formula, case, method, remark, energy relative to the lowest-energy form with site symmetry mm2 [eV], mean nearest-neighbour distance of oxygen [Å], shortest O nearest-neighbor distance [Å], longest O nearest-neighbor bond length [Å], O off-centering distance [Å]
3C-SiC (F-43m) with O on 1.56% of the Si sites (7.6×10²⁰ cm⁻³), "periodic array of neutral dopants, at the undoped r2SCAN lattice, lowest competing form, site symmetry 3m", r2SCAN, not checked against measurements, 0.44, 2.002, 1.503, 2.168, 0.34